First-principles data

- adsorbate-free Si(001)-(2x1), band of the bend of CH bonded to three Si (2 modes per cell) at the reacting site after the step PH3(g) → PH2* + H* (at the two atoms of one dimer (bare Si and bare C)), lateral cell size 2.4 nm²: rev-vdW-DF2 (remark: not checked against measurements; the product may have lower forms) out-of-plane IR intensity per cell 1.6 km/mol
- OH-terminated α-cristobalite SiO2(101) with 4.9 single Si-OH groups per nm², band of the O-H stretch of OH bonded to Hf (one mode per cell) at the reacting site after the step Hf-O-H* + AlMe3 → Hf-O-AlMe2* + CH4 (earlier: HfCl4 binds at O-H and loses Cl as HCl, then H2O replaces the grafted group's Cl with OH, releasing HCl (three times)), lateral cell size 1.6 nm²: DFT-PBEsol (remark: not checked against measurements; the product may have lower forms) out-of-plane IR intensity per cell 37 km/mol
- β-Si3N4(0001) surface terminated with 6.0 NH2 and 6.0 NH per nm², band of the antisymmetric N-H stretch of weakly hydrogen-bonded NH2 bonded to Hf and Si (the lower in wavenumber of 2 such; one mode per cell) at the reacting site after the step N-H* + N-Hf(NH2)3* → (N)2Hf(NH2)2* + NH3 (earlier: HfCl4 binds at N-H and loses Cl as HCl, then NH3 replaces the grafted group's Cl with NH2, releasing HCl (three times)), lateral cell size 1.5 nm²: r2SCAN+rVV10 (remark: not checked against measurements; the product may have lower forms) out-of-plane IR intensity per cell 6.4 km/mol
- Rh(111) (clean), band of the Ni-C stretch of C bonded to Ni and O (one mode per cell) at the reacting site after the step Ni(CO)4 → Ni(CO)3* + CO*, lateral cell size 1.0 nm²: DFT-PBEsol (remark: not checked against measurements; the product may have lower forms) out-of-plane IR intensity per cell 12 km/mol
- clean (-111) surface of HfO2 in the monoclinic phase, band of the symmetric C-H stretch of CH3 bonded to Si (the lower in wavenumber of 2 such; one mode per cell) at the reacting site after the step SiMe3Cl → SiMe3* + Cl*, lateral cell size 1.3 nm²: DFT-PBEsol (remark: not checked against measurements; the product may have lower forms; rough, from few k-points) absolute IR intensity A per cell (E ∥ surface, both directions summed) 4.2 km/mol
- H-terminated Ge(100)-(2×1) (one H per dimer atom), band of the C-C stretch of CH3 bonded to C (mixed with the rock of CH3 bonded to C; the higher in wavenumber of 2 such; one mode per cell) at the reacting site after the step Ge-H* + Hf(NEtMe)4 → Ge-Hf(NEtMe)3* + HNEtMe, lateral cell size 1.3 nm²: DFT-PBEsol (remark: not checked against measurements; the product may have lower forms) out-of-plane IR intensity per cell 0.4 km/mol
- hydroxylated hexagonal La2O3(0001), with 10.0 OH per nm², band of the antisymmetric La-O stretch of O bonded to three La and Si (mixed with the skeletal bend at Si bonded to three C and O; skeletal bend at La bonded to six O; one mode per cell) at the reacting site after the step O-H* + SiMe3(NMe2) → O-SiMe3* + HNMe2, 1.2 nm² cell: rev-vdW-DF2 (remark: not checked against measurements; one of several forms of this termination; the product may have lower forms; less sure, as it couples to atoms that were held) out-of-plane IR intensity per cell 0.0 km/mol
- bare Ru(0001), band of the symmetric Ru-C stretch of CH3 bonded to three Ru (3 modes per cell) at the reacting site after the step AlMe2* → AlMe* + Me* (earlier: AlMe3 monomer dissociates at its bond to Me), 1.0 nm² cell: rev-vdW-DF2 (remark: not checked against measurements; one Me had left the Al atom beforehand, which the equation doesn't show; the product may have lower forms) out-of-plane IR intensity per cell 0.9 km/mol
- hydroxylated α-Al2O3(0001), with 15.3 bridging OH per nm², band of the Si-O stretch of O bonded to two Al and Si (one mode per cell) at the reacting site before the step O-H* + O-SiMe2(NMe2)* → (O)2SiMe2* + HNMe2 (earlier: SiMe2(NMe2)2 binds at O-H and loses NMe2 as HNMe2), 1.4 nm² cell: DFT-PBEsol (remark: not checked against measurements; rough, from few k-points) absolute IR intensity A per cell (E ∥ surface, both directions summed) 27 km/mol
- a-InGaZnO4 surface at a coverage of 6.9 OH/nm², band of the bend of OH bonded to Ga and In (the higher in wavenumber of 2 such; one mode per cell) at the reacting site after the step O-AlCl2* + H2O → O-AlCl(OH)* + HCl (earlier: AlCl3 monomer binds at O-H and loses Cl as HCl), lateral cell size 1.2 nm²: rev-vdW-DF2 (remark: not checked against measurements; one small patch, and a learned potential made the glass; the product may have lower forms) out-of-plane IR intensity per cell 4.4 km/mol
- a-Ta2O5 surface at a coverage of 4.7 OH/nm², band of the bend of OH bonded to Ta (the 3rd highest in wavenumber of 3 such; one mode per cell), lateral cell size 1.3 nm²: rev-vdW-DF2 (remark: not checked against measurements; one small patch, and a learned potential made the glass; less sure, as it couples to atoms that were held) out-of-plane IR intensity per cell 50 km/mol
- Pt(111) (clean), band of the symmetric Pt-O stretch of O bonded to three Pt (one mode per cell) at the reacting site after the step MoO2Cl2 → MoOCl2* + O*, lateral cell size 1.1 nm²: rev-vdW-DF2 (remark: not checked against measurements; the product may have lower forms) out-of-plane IR intensity per cell 1.3 km/mol
- GaAs(110), with one OH on each top Ga and one H on each top As, band of the Si-O stretch of O bonded to Ga and Si (mixed with the Ga-O stretch of O bonded to Ga and Si; one mode per cell) at the reacting site after the step O-H* + SiMe3(NMe2) → O-SiMe3* + HNMe2, 1.4 nm² cell: DFT-PBEsol (remark: not checked against measurements; the product may have lower forms) out-of-plane IR intensity per cell 200 km/mol
- bare Mo(110), band of the antisymmetric Mo-O stretch of O bonded to three Mo (the higher in wavenumber of 2 such; one mode per cell) at the reacting site after the step OH* → O* + H* (earlier: OH is adsorbed alone), 1.1 nm² cell: DFT-PBEsol (remark: not checked against measurements; the product may have lower forms) out-of-plane IR intensity per cell 0.0 km/mol
- bare (010)-oriented β-Ga2O3 surface, band of the antisymmetric Ga-N stretch of N bonded to two C and two Ga (mixed with the skeletal bend at N bonded to two C and two Ga; skeletal bend at Ga bonded to N and three O; one mode per cell) at the reacting site after the step SiMe3(NMe2) → SiMe3* + NMe2*, lateral cell size 1.4 nm²: DFT-PBEsol (remark: not checked against measurements; the product may have lower forms; rough, from few k-points) absolute IR intensity A per cell (E ∥ surface, both directions summed) 310 km/mol
- bare Ir(111), band of the Ru-O stretch of O bonded to Ru (one mode per cell) at the reacting site after the step RuO4 → RuO3* + O*, 1.0 nm² cell: DFT-PBEsol (remark: not checked against measurements; the product may have lower forms) out-of-plane IR intensity per cell 68 km/mol